Simulation summary

| Formula | Space group | Case | Theory | Remark | Total magnetic moment per cell [μ_B] | Maximum atom-resolved spin moment [μ_B] |
|---|---|---|---|---|---|---|
| KAuCl4 | P21/c | neutral Au interstitial, 24-atom cell | PBEsol+D3(BJ) | doubtful | 0.986 | 0.377 |
| scandium aluminum nitride ScAl₅N₆ | R3 | neutral vacant Al site (site 2 of 3), 24-atom host supercell | DFT-PBE | - | 3 | 0.526 |
| perovskite potassium magnesium fluoride | Pm-3m | Cu-on-Mg substitution, Cu doping level: 25% | LAK | - | 1 | 0.811 |
| Ba₂GeSe₂Te₂ | P2₁/m | Bi-on-Te substitution (site 2 of 2), 1/8 substitution | HSE06+D3(BJ) | - | 1 | 0.462 |
| calcite-type ScBO3 | R-3c | Sn substituting for Sc, 25% Sn | DFT-r2SCAN | - | 1 | 0.400 |
| MgB2TiO6 | R-3 | neutral Ti-on-Mg antisite, 40-atom cell | DFT-PBEsol | - | 2 | 0.780 |
| In4Al2As3Sb3 | P3m1 | neutral In vacancy (site 3 of 4), 36-atom cell | WC | doubtful | 0.329 | 0.045 |
| AlAs (aluminum arsenide) | I-4m2 | neutral vacant As site, 32-atom simulation cell, +1.5% equibiaxial strain parallel to (001) | DFT (LDA) | doubtful | 0.000 | 0.000 |